## CrV3O6F2 (Amm2)
DFT (r2SCAN) results
magnetization M: 0.6 μ_B/atom